At the transition-state theory on ωB97M-V//PBE0-D3(BJ) level, the gas-phase reaction PEt3 + H2O → PEt2(OH) + C2H6 (remark: not checked against measurements; the barrier from the reactants' complex may be much higher) shows a log10(k′/s⁻¹), with k′ the pseudo-first-order rate constant at 100 Pa co-reactant and 200 °C of -31.2, a log10(k′/s⁻¹), with k′ the pseudo-first-order rate constant at 100 Pa co-reactant and 300 °C of -25.3 and a log10(k′/s⁻¹), with k′ the pseudo-first-order rate constant at 100 Pa co-reactant and 400 °C of -21.1.
At the HSE06 on r2SCAN+rVV10 geometries level, a free-standing Hf₀.₅Zr₀.₅O₂ slab (parent phase: polar orthorhombic Pca21, orientation: (001), cation layers: 4) (P ∥ c, alt. Hf/Zr planes, 1×2 cell, 1 O²⁻ per 53 Å² relocated from (−) face to (+) face) (remark: this method missed its lab check; it may have no barrier to the lower form; only metastable; the k-mesh can miss a band edge) shows a bulk-referenced IP on the positive side of the polarization of 9.25 eV and an ionization energy (IE) from the bulk VBM at the face with negative polarization charge of 8.42 eV.